Simulation summary

Task: estimate the harmonic transition-state theory on r²SCAN+rVV10//rev-vdW-DF2 result for the decomposition of surface-bound (CH$_{3}$)$_{3}$CNH$_{2}$ to surface-bound (CH$_{3}$)$_{3}$CNH and hydrogen adatom on Mo(321) (remark: the same calculation in rev-vdW-DF2 missed its lab check on barriers).
Answer: log10 of the forward rate constant in s⁻¹ (200 °C) 7.2, log10 of the forward rate constant in s⁻¹ (300 °C) 8.3, log10 of the forward rate constant in s⁻¹ (400 °C) 9.1, log10 of the backward rate constant in s⁻¹ (300 °C, per site at unit coverages) -4.7 and log10 of the reaction probability per collision from the gas (300 °C) 0.0

Q: What does rev-vdW-DF2 give for the γ-TiAl(110) slab with one F-for-Al substitution 5.5 Å from its Al-terminated surface ((hkl) based on the 4-atom cell, F displaced from the site after relaxation) (remark: this method missed its lab check on pure metals)?
A: The substitution energy (F taken from gaseous HF minus ½ H2, Al returned to solid Al) is 1.57 eV.

Q: What does r2SCAN give for H bound to the N vacancy in Ti$_{2}$CN (I4$_{1}$/amd) (hydrogen with 6 Ti in its first coordination shell)?
A: The Bader charge of H is -0.74 e and the Bader volume of H is 7.5 Å³.

Task: estimate the HSE06 result for Cr on Ga's site in β-Ga2O3 (C2/m) (charge +1, spin 1, on the Ga site with 6 O at a mean 2.00 Å, about Cs symmetry, nucleus: Cr with 6 O at 1.85 to 2.02 Å, part of the defect and with the most spin) (remark: transition-metal guests' couplings missed their lab check; the orbital term is left out, and may be large).
Answer: principal ⁵³Cr hyperfine value (smallest in size) 9.90 MHz, principal ⁵³Cr hyperfine value (middle in size) 33.7 MHz, principal ⁵³Cr hyperfine value (largest in size) 42.5 MHz and core-polarization part of the isotropic ⁵³Cr hyperfine coupling 58.3 MHz

Task: estimate the r2SCAN result for vacancy-compensated Al-doped Pca2₁ HfO$_{2}$, Al on 12.5% of cation sites and vacancies on 3.12% of O sites (biaxially strained (0%) (111) film, one Hf$_{28}$Al$_{4}$O$_{62}$ special quasi-random supercell, monodomain state, direction 1 the long axis and direction 3 the polar axis, with P measured from fluorite) (remark: not checked against measurements; a more distorted form of the stress-free polar phase is lower).
Answer: elastic constant C11 255 GPa, elastic constant C22 373 GPa, elastic constant C33 339 GPa, elastic constant C23 121 GPa, elastic constant C13 54 GPa and elastic constant C12 111 GPa

Task: estimate the RPBE//rev-vdW-DF2 result for cyclo[CH$_{2}$CH$_{2}$CH$_{2}$CH$_{2}$CH$_{2}$CH$_{2}$CH$_{2}$CH]_ads → cyclo[CH$_{2}$CH$_{2}$CH$_{2}$CH$_{2}$CH$_{2}$CH$_{2}$CHCH]_ads + H_ads at the iridium (211) surface.
Answer: activation barrier from the adsorbed reactant 0.12 eV

Task: estimate the PBE0-D4//rev-vdW-DF2 result for the sublimation Ga2(C5H8N3)2(Me)4(s) → Ga2(C5H8N3)2(Me)4(g) (C5H8N3 has SMILES C1CN2CC[N-]C2=N1) (molecular crystal, space group P-1, 2 formula units per primitive cell, hypothetical packing copied from the Al analogue, an ordered model of a disordered crystal) (remark: the same calculation in rev-vdW-DF2 missed its lab check on differences between like compounds).
Answer: static sublimation energy (no vibrations) 136.9 kJ/mol, sublimation enthalpy at 298 K (estimated as the static energy minus 2RT) 132.0 kJ/mol and D4 dispersion part of the static sublimation energy 149.3 kJ/mol

Q: What does HSE06-D3(BJ)//r²SCAN+rVV10 with a ωB97M-V cluster correction give for the etch step (*Si)2Ge(OH)2 + H2O(g) → (*Si)Ge(OH)3 + *SiH (H2O breaking the Ge-Si back bond; once the site has reacted with 1 H2O) on Si0.5Ge0.5(100)-(2×1), with one H on each dimer atom (at the Ge that starts bonded to O at 1.79, O at 1.80, Si at 2.40 and Si at 2.41 Å, whose 2.41 Å bond breaks, 1.22 nm² cell) (remark: r2SCAN+rVV10 missed its lab check on barriers; one random arrangement of the alloy)?
A: The activation barrier (from the adsorbed state) is 1.74 eV, the transition-state energy (relative to the separated reactants) is 1.29 eV and the reverse barrier is 1.36 eV.